| compound | space group | case | theory | average DOS within approximately ±0.4 eV of the Fermi level [states/eV per atom] | spin polarisation in the vicinity of the Fermi level [%] | net spin magnetisation per cell [μB] | largest on-site spin moment [μB] |
|---|---|---|---|---|---|---|---|
| Ag$_{2}$CrO$_{2}$ | P$\bar{3}$m1 | neutral Cr vacancy defect (VCr), 35-atom cell | PBEsol | 0.358 | 83.58 | 12.84 | 1.869 |